orthorhombic Zr4Si4Te2SeS in Ama2; DFT (r2SCAN); N(E) within ~0.4 eV of E_F: 0.170 states/eV per atom